Computed values

* NH3-assisted hydrolysis of the Si–O bond in Si(CH3)2(OH)-OSi(OH)3 (a low-k organosilicate cluster model) in aqueous solution, 3 added explicit waters, c(etchant) = 1 mol/L, along the associative path: LC-ωPBE-D3(BJ)/SMD//B3LYP-D4 (remark: this method missed its lab check) Gibbs free energy of the reactant complex relative to the separated reactants at 25 °C 7.9 kJ/mol, Gibbs free energy of the intermediate (adduct) relative to the separated reactants at 25 °C 71.7 kJ/mol, G_rel(TS2) at 25 °C (Si–O bond rupture, isolated reactants = 0) 90.8 kJ/mol, Gibbs free energy of the product complex relative to the separated reactants at 25 °C 29.3 kJ/mol